Simulation summary

## gas-phase ion-pair formation e⁻ + Cu(NMe2)2 → Cu(NMe2)⁺ + NMe2⁻ + e⁻
ωB97M-V//ωB97X-D3(BJ) results
remark: not checked against measurements; a structure keeps a stray imaginary mode
thermochemical threshold energy at 0 K: 8.66 eV

## Ge–F bond cleavage in Ge(OH)3-F by OH⁻ in aqueous solution, 3 further explicit waters, etchant at 1 mol/L, associative path
B3LYP-D4/C-PCM results
remark: this method missed its lab check
Gibbs energy rise at 25 °C (between the two points that set ωB97M-V's barrier): 33.1 kJ/mol

## atomic F adsorbed on fluorinated monoclinic HfO2(-111), with 18.3 F per nm², coverage 0.76 per nm²
rev-vdW-DF2//r2SCAN+rVV10 results
remark: not checked against measurements; the surface is metastable, as it has a lower form; a bond of the surface opens
adsorption energy (negative if bound): -2.39 eV
adsorption energy (against half a free F2 molecule): -1.21 eV

## bare W(110), reaction Ru(EtCp)2 → Ru(EtCp)* + EtCp* (Ru(EtCp)2 = bis(ethylcyclopentadienyl)ruthenium) at a full inhibitor layer of pyridine (bound by pyridine → C5H4N* + ½ H2; 4.7 per nm²), less one molecule per cell,, 1.48 nm² cell, gas at 10 Pa
transition-state theory on rev-vdW-DF2//r2SCAN+rVV10 results
remark: not checked against measurements; a spectator ligand has slipped on or left its metal; from a constrained structure, not a true saddle; the inhibitors move aside, over an unknown barrier; the true top may be higher; with estimated vibrations
log10 of the rate constant of the reaction from the adsorbed state in s⁻¹ (250 °C): -12.9

## surface reaction iPr-amd(ads) + H2O2(ads) → HiPr-amd(ads) + OOH(ads) on Cu(111), HiPr-amd: N,N'-diisopropylacetamidine, iPr-amd: N,N'-diisopropylacetamidinate
harmonic transition-state theory on rev-vdW-DF2 results
remark: this method missed its lab check on barriers
log10 of the forward rate constant in s⁻¹ (200 °C, per site at unit coverages): 10.9
log10 of the forward rate constant in s⁻¹ (300 °C, per site at unit coverages): 10.8
log10 of the forward rate constant in s⁻¹ (400 °C, per site at unit coverages): 10.8
log10 of the backward rate constant in s⁻¹ (300 °C, per site at unit coverages): 9.5

## F at the Σ3 STGB (boundary plane (111), tilt axis [1-10]) in bcc Mo, interstitial, 5.82 solute atoms per nm²
r2SCAN + Landauer transport results
remark: this method missed its lab check on pure metals' clean boundaries; may not be converged
specific resistance added to the clean boundary's: 0.197 fΩ m²
specific resistance: 0.982 fΩ m²
mean electron reflection probability: 54.3 %
Landauer conductance per area: 0.5530 ×10¹⁵ S/m²

## alpha-quartz SiO2 [P3221], defect pair of a germanium-on-silicon substitution and a native oxygen interstitial, charge +2, spin 1, about C1 symmetry, nucleus: Si with 4 O at 1.55 to 1.93 Å, 2.77 Å from the atom with the most spin
HSE06 results
remark: the isotropic part lacks core polarization
principal ²⁹Si hyperfine value (smallest in size): -5.43 MHz
principal ²⁹Si hyperfine value (middle in size): -5.62 MHz
principal ²⁹Si hyperfine value (largest in size): -13.4 MHz

## Si(111):H with one H on every top-layer Si atom, plus 5.2 adsorbed H per nm², reaction H(g) → H(surface), 1.15 nm² cell
HSE06//r2SCAN+rVV10 results
remark: r2SCAN+rVV10 missed its lab check on metals; a rebuilt layer, which a real surface needn't reach
mean reaction energy (from zero up to this coverage): -2.16 eV